Calculated properties

When SrRuAsF (P4/nmm) is calculated with HSE06, the calculated E_gap is 0.00 eV.
We ran r2SCAN on ZrRh5P (P4/mmm) and found that its reflectivity at 450 nm is 55 %, its reflectivity at 550 nm is 51 %, its reflectivity at 633 nm is 50 % and its reflectivity at 650 nm is 50 %.
When La6ZnBi2 (P-62m) is calculated with r²SCAN+rVV10, the total spin magnetic moment with spin-orbit coupling is 5.82 μB per formula unit.
We ran r2SCAN on LaAgAs2 (Pbcm) (remark: metallic, and in good metals electrons carry most of the heat) and found that its K/G is 1.75, its speed of sound (longitudinal) is 4.23 km s⁻¹, its transverse acoustic velocity is 2.41 km s⁻¹, its average elastic wave velocity v_m is 2.68 km s⁻¹, its Θ_D is 280 K and its κ_min is 0.62 W m-1 K-1.
When Ba2Al6O11 (Pnnm) is calculated with r2SCAN, the average QTAIM charge of Ba is 1.62 e, the average QTAIM charge of Al is 2.57 e and the average QTAIM charge of O is -1.70 e.
When ZnVO(AsO4) (Pnma) is calculated with r2SCAN, the maximum sphere-projected spin moment is 1.45 Bohr magnetons, the average spin splitting in the highest 1 eV of occupied states is 0.004 eV, the avg. spin splitting (CBM to CBM + 1 eV) is 0.005 eV and the stabilization energy of the best altermagnetic state over the best competing magnetic state is 0.9 meV per magnetic atom.
We ran r2SCAN on Fr2RbPdF6 (I4/mmm) and found that its energy above the hull (EAH) is 0.0 meV atom⁻¹, its crystallographic density D_x is 6.00 g cm⁻³ and its formation energy with SOC is -2.448 eV per atom.
We ran HSE06 with spin–orbit coupling on Ge5TeSe4 (C2/m) and found that its electron effective mass is 0.15 m₀.
When La2NiTiS5 (Cmc2_1) is calculated with r2SCAN, the P(E_F) is -10 %.
When Tl5I2Cl3 (C2/m) is calculated with r²SCAN+rVV10, the mean Tl Bader volume is 32.4 Å3, the mean I Bader volume is 49.6 Å3 and the mean Cl Bader volume is 32.7 Å3.
We ran r2SCAN on TaCu3Zn2 (P4/mmm) and found that its 5d-projected electron count per Ta site in the occupied bands is 4.3, its tantalum 5d band centre (filled states only, Fermi level at zero) is -2.25 eV, its 3d-projected electron count per Cu site in the occupied bands is 9.7, its copper 3d band centre (filled states only, Fermi level at zero) is -3.39 eV, its 3d-projected electron count per Zn site in the occupied bands is 10 and its zinc 3d band centre (filled states only, Fermi level at zero) is -7.65 eV.
We ran r2SCAN on BaPdAs2 (Cmcm) and found that its real part of the dielectric function at 633 nm is -1.7 and its ε_2 at 633 nm is 9.4.
We ran r2SCAN on MnAgZn2 (P4/mmm) and found that its 3d-projected electron count per Mn site in the occupied bands is 5.7, its manganese 3d band centre (filled states only, Fermi level at zero) is -3.12 eV, its 4d-projected electron count per Ag site in the occupied bands is 9.9, its silver 4d band centre (filled states only, Fermi level at zero) is -5.30 eV, its 3d-projected electron count per Zn site in the occupied bands is 10 and its zinc 3d band centre (filled states only, Fermi level at zero) is -7.66 eV.
We ran r²SCAN+rVV10 shifted to the HSE06 gap on C10H9NO6 (P-1) and found that its E_onset (direct absorption, α = 1/μm) is 4.28 eV, its calculated absorption threshold measured from the band-gap energy is 0.07 eV, its E_onset (direct absorption, α = 10/μm) is 4.54 eV, its linear absorption coefficient (direct transitions, 589 nm) is 0.00 per μm and its maximum theoretical PV efficiency for a 0.5-micrometer-thick absorber (direct absorption only) is 0.0 %.
We ran r²SCAN+rVV10 on InCrTe2 (R3m) and found that its distance between the nearest chromium and tellurium atoms is 2.76 Å and its distance between the nearest indium and tellurium atoms is 3.26 Å.
We ran r2SCAN on LaYPt2Si2 (P-3m1) and found that its hyperbolic bandwidth is 0.00 eV and its absorptive part ε_2 of the interband dielectric function averaged from 800 to 2500 nm is 33.